Calculated properties

ordered RuGe0.125Si0.875 in P4/mmm, neutral Ru-site vacancy (next to 8 Si), periodic cell with 32 atoms; HISS; near-Fermi-level density of states (DOS, window half-width ≈ 0.4 eV): 0.188 states/eV per atom
(11-20)-oriented YLaP2 surface in R-3m, 10.2 Å thick layer; r2SCAN; WF: 3.5 eV
Ge5S2SeTe2 in Cm, (010) surface, 7.9 Å film; PBEsol; electron affinity χ: 4.4 eV
LaO2 in Immm, Zr at the La position, 1 in every 10 substituted; r2SCAN; net spin magnetic moment per cell: 1 Bohr magnetons; largest atomic spin magnetic moment: 0.318 Bohr magnetons
LuScV2O8 in I-4; HSE06; atomic volume: 11 Å³ per atom
magnesium tetraboride in Pnma, Be at the Mg position, 1 in every 8 substituted; HISS; computed widest gap in the density of states around E_F: 0.669 eV; computed E_LUMO − E_HOMO: 0.669 eV
AlZnMg6 in C2/m, Li at the Zn position, 1 in every 4 substituted; r2SCAN; lattice constant a: 6.168 Å; b: 6.156 Å; c: 9.140 Å; avg. dopant–NN distance (12 neighbors): 3.000 Å; per-atom volume change ΔV/V_0: 0.900 %
Mo2V in C2/m; HSE06; near-Fermi-level density of states (DOS, window half-width ≈ 0.2 eV): 0.443 states/eV per atom
(100)-oriented Cu2RuY8 surface in C2/m, 8.1 Å thick layer; r²SCAN+D3(BJ)-ATM; surface energy σ: 1.4 J/m^2
AlGa2MgCa in I-4m2; PBEsol (remark: without LO-TO splitting); maximum zone-center phonon frequency (no LO-TO splitting): 289 cm^-1
orthorhombic SiSe2 in Ibam, Mo substituting for Si, 1 in 12; HSE06+D3(BJ) (remark: doubtful); computed widest gap in the density of states around E_F: 1.471 eV; vs experiment: undoped SiSe2 (phase not stated): band gap = 2.4 eV
epsilon-trinickel nitride, Pt at the Ni position, 1 in every 18 substituted; r2SCAN; substitution energy E_sub: 0.9 eV
Cd2MgSSe2 in Immm; TPSS; computed band gap: 0.4 eV
TaTi in Cmmm; r2SCAN; lattice constant a: 4.699 Å; b: 16.04 Å; c: 4.672 Å; ρ_calc: 10.79 g/cm^3; ⟨d_NN⟩: 2.769 Å; shortest interatomic distance: 2.728 Å
MnAsSe4 in C2/m, sheet, 1 layer; rVV10+SOC; WF: 5.5 eV
In2Pd5Sc in I4/mmm, neutral In-site vacancy, 32-atom cell, μ_i = μ_i(pure element); PET-MAD-S 1.6 (machine-learned potential); E_form: 1.2 eV